Simulation summary

When LaAlSeS [Pm, monoclinic] is calculated with r2SCAN (remark: doubtful: the cell and its end members may not have kept one structure), the enthalpy of mixing ΔH_mix from the P21/m end members LaAlSe2 and LaAlS2 is 13.09 meV per atom. When La2Al2SeS3 [Pm, monoclinic] is calculated with vdW-DF-C09 (remark: doubtful: it includes the strain energy of another functional's geometry), the enthalpy of mixing ΔH_mix from the P21/m end members LaAlSe2 and LaAlS2 is 12.98 meV per atom.